Computed values

- SrGd2O4 (Pnma): HSE06 hybrid DFT calculated bandgap energy 5.07 eV